{"formula": "Sc3Pd4Ge2Si2", "sg": "Immm", "xc": "DFT (r2SCAN)", "color coordinate L*": 75, "a* value": 0.00, "CIELAB b*": 0.00, "colour coordinate C* (CIELAB)": 0.00}